First-principles data

monoclinic AlSbSe in Cm, #8 by TM (remark: doubtful: it includes the strain energy of another functional's geometry) → enthalpy of formation -0.43 eV per atom